Computed values

At the rev-vdW-DF2 level, CHCCCHCHO* + O* → CHCCCHCO* + OH* on Rh(100) (remark: not checked against measurements) shows a reaction energy (each species adsorbed separately) of -0.44 eV.
At the rev-vdW-DF2 level, O3* → O2* + O* on Ru(10-15) at a DMPD precoverage of 1.2 nm⁻² (1.69 nm² cell, dmpd: 2,4-dimethylpentadienyl) (remark: not checked against measurements; an adsorbed state may be short-lived; it may split as it lands) shows a reaction energy (each species adsorbed separately) of -3.34 eV.
According to r2SCAN+rVV10//rev-vdW-DF2, CHCF2* → CCF2* + H* on Ir(100) (remark: not checked against measurements) has a reaction energy (each species adsorbed separately) of -0.39 eV.
At the r2SCAN+rVV10//rev-vdW-DF2 level, AlH2(CH2CHCH2)* → AlH2* + CH2CHCH2* on Al-terminated NiAl(100) (remark: this method puts whole depositions too far uphill) shows a reaction energy (each species adsorbed separately) of -0.40 eV.